First-principles data

1. the aqueous cleavage of the W-O bond of WO2(OH)-OWO2OH (a cluster model of WO3) by F⁻, 1 further explicit water, etchant at 1 mol/L, a path on which the metal first binds the new group: r²SCAN-D4/SMD//B3LYP-D4 (remark: this method missed its lab check; in ωB97M-V/SMD it lies below a neighboring minimum, so is no barrier from that side; includes the metal's uptake of water; the metal may hold too few waters; with so few waters the separated reactants lie too high, so the etchant seems too reactive; forms with a further bridge, which can be much lower, were left out) Gibbs energy of the second transition state relative to the separated reactants (W-O forms, W-O breaks and H transfer, 25 °C) -78.0 kJ/mol
2. SiCl4 adsorbed on Ru/Si-terminated CsCl-type RuSi(110) precovered with 16.5 Ru per nm², 0.97 nm² cell: rev-vdW-DF2 (remark: the program warned about an electronic state) minimum adsorbate–surface Cl–Ru distance 2.52 Å, length of the longest Cl-Si bond within the adsorbed species 2.07 Å
3. Si3Ge (P-4m2) with As on 0.521% of the Si sites (1.9×10²⁰ cm⁻³), ordered alloy, periodic array of neutral dopants, site beside 2 Si and 2 Ge, at the undoped r2SCAN lattice, site symmetry mm2: r²SCAN (remark: not checked against measurements; another form is close in energy, and other methods may prefer it) mean As nearest-neighbour bond length 2.455 Å, shortest As nearest-neighbor distance 2.425 Å, largest first-shell As–neighbor separation 2.485 Å, displacement of the As atom from its ideal lattice site 0.00 Å, mean nearest-neighbour distance at the substitution site in the pristine host 2.379 Å
4. C-type Y2O3, Zr-for-Y substitution (ZrY), 6-fold O-coordinated Y site, mean distance 2.28 Å, total magnetic moment 1 μB for q = 0 and 0 μB for q = -1, metastable configuration for q = 0: HSE06 (remark: the host also self-traps holes; such values missed their lab check) emission FWHM at 0 K for hole capture in charge state -1 0.49 eV
5. O diffusion along the Σ17 (530)[001] symmetric tilt grain boundary in bcc Mo: PBEsol (remark: the same calculation in r2SCAN missed its lab check) total activation energy for diffusion along [001] 1.13 eV, total activation energy for diffusion along [3-50] 1.31 eV
6. a-In-Mg-O (In:Mg = 5:1) containing an H_i defect, mean of the samples: r²SCAN + transition-state theory (remark: a learned potential made the glass; the activation energy is too high, to judge by measurements on In-Ga-Zn oxides) activation energy of diffusion for the defect in the +1 charge state, 100–400 °C 1.22 eV
7. reaction Cu(P(CH3)3)(acac)* → Cu(P(CH3)3)* + acac* on Al-terminated θ-CuAl2(001) precovered with 10.9 Al per nm², 1.83 nm² cell, acac: acetylacetonate: harmonic transition-state theory on r²SCAN+rVV10//rev-vdW-DF2 (remark: the same calculation in rev-vdW-DF2 missed its lab check on clean surfaces' barriers; the surface itself rearranges; the layer rearranges into a higher form than its reference, and a lower one may exist; the saddle has no imaginary mode on a rigid slab; an earlier saddle may be higher) log₁₀(k_−1/s⁻¹), reverse step, per site with θ = 1 for each reacting adsorbate, T = 300 °C -2.0
8. uncovered (-111) face of HfO2 in the monoclinic phase, one impact of a neutral 5 eV Cl atom, θ = 0° from the surface normal, impact parameter b = 0.80 Å (O, depth 1.2 Å) and 1.59 Å (Hf, depth 1.2 Å), T_slab = 0 K, depth = 0 at the topmost host atom, negative above: r²SCAN molecular dynamics (remark: the total energy wasn't well conserved; one trajectory, not a mean) net potential-energy increase ΔE_p after 1.3 fs -0.16 eV, net potential-energy increase ΔE_p after 13.1 fs -0.36 eV, net potential-energy increase ΔE_p after 24.7 fs -0.64 eV, net potential-energy increase ΔE_p after 36.2 fs -0.33 eV, net potential-energy increase ΔE_p after 52.1 fs 2.24 eV, net potential-energy increase ΔE_p after 59.9 fs 2.97 eV
9. ordered Hf0.5Zr0.5O2 (Pc), Al-for-Hf substitution neighboring a C-for-O substitution (AlHf–CO), polar orthorhombic phase, Hf and Zr in alternate (001) planes, charge 0, spin 1/2, on the O site with 2 Hf and 1 Zr at a mean 2.11 Å, about C1 symmetry, nucleus: Zr with 7 O at 2.09 to 2.26 Å, 3.15 Å from the atom with the most spin: HSE06 (remark: the isotropic part lacks core polarization) ⁹¹Zr dipolar hyperfine term T (A∥ = a_iso + 2T) -1.52 MHz
10. NiAl (Pm-3m), Be migration by the vacancy mechanism, on Al's site, paired with a vacancy of Al: PBEsol on r²SCAN geometries (remark: not checked against measurements; an upper bound; activation energies built on it missed their lab check) migration energy for three-dimensional diffusion 2.03 eV, energy of the highest solute–vacancy exchange transition state above the lowest-energy solute–vacancy pair 1.90 eV
11. H-covered 3C-SiC(001) 2×1 surface, reaction NH2(g) + H* → NH3(g) (abstraction by a radical) at a surface Si atom, cell cross-section 1.52 nm² parallel to the surface: transition-state theory on r²SCAN+rVV10 (remark: this method missed its lab check on barriers; a higher saddle may lie on the way) decadic logarithm of the rate per available site in 1/s, from the gas phase over the barrier, at 1 Torr and 1100 °C 4.3, decadic logarithm of the rate per available site in 1/s, from the gas phase over the barrier, at 1 Torr and 1350 °C 4.4, decadic logarithm of the rate per available site in 1/s, from the gas phase over the barrier, at 1 Torr and 1600 °C 4.5
12. amorphous In-Ga oxide (In:Ga = 3:1), In atom (bonded to 4 O at 2.02 to 2.10 Å), defect-free, quenched sample 7: r²SCAN with semicore states (remark: such values missed their lab check, which had only other elements; a learned potential made the glass) QCC C_Q for In-115 186 MHz
13. GeS2 in the amorphous state, reaction S-S + HCl → S-Cl + H-S of one molecule with one S-S bond, at one 2.06 Å bond picked for a low transition state, with the attacked S bonded to 1 S and 1 Ge, and the leaving S to 2 S at an angle of 107° to the bond: rev-vdW-DF2 on r²SCAN+rVV10 geometries (remark: barely checked against measurements; a learned potential made the glass; probably about 0.2 eV too low, to judge by coupled cluster on molecules; the highest of 3 saddles; a higher saddle may lie on the way) saddle-point energy (isolated molecule + pristine glass taken as zero) 0.93 eV, reaction barrier measured from the molecule's most stable state beside the bond 1.05 eV
14. rutile SnO2 (P42/mnm), Bi-for-Sn substitution (BiSn), charge 0, spin 1/2, about D2h symmetry, nucleus: Sn with 6 O at 2.06 to 2.07 Å, 4.75 Å from the atom with the most spin, mean of 4 alike: DD-PBE0 on HSE06 geometries (remark: the isotropic part lacks core polarization) a_iso(¹¹⁹Sn) -36.1 MHz, anisotropic ¹¹⁹Sn hyperfine coupling constant b (A∥ = a + 2b) -0.18 MHz
15. β-Si3N4(10-10) (4.5 NH2/nm², 4.5 NH/nm²) after uptake of 1.5 HCl/nm², removal of one surface atom as NH3(g), simulation cell with a 1.32 nm² cross-section parallel to the surface: r²SCAN+rVV10 (remark: not checked against measurements; an upper bound) removal energy at the easiest site found, with any ligands taken from the surface 0.89 eV
16. HfB2 (P6/mmm), cleavage along the (10-10) plane, AlB2-type, cleaved between atomic layers 0.91 Å apart to give Hf- and B-terminated surfaces: r²SCAN (remark: r2SCAN probably overstates the clean faces' magnetism) unrelaxed separation energy at an opening displacement of 1.05 Å 4.967 J/m2, unrelaxed separation energy at an opening displacement of 1.4 Å 6.210 J/m2, unrelaxed separation energy at an opening displacement of 1.9 Å 7.372 J/m2, unrelaxed separation energy at an opening displacement of 2.6 Å 8.453 J/m2, unrelaxed separation energy at an opening displacement of 3.6 Å 9.244 J/m2, unrelaxed cleavage energy at full separation 9.597 J/m2